Calculated properties

compound	symmetry	functional	DOS near E_F (about ±0.4 eV) [states/eV per atom]
SrIrZn2	Cm	r2SCAN+rVV10	0.459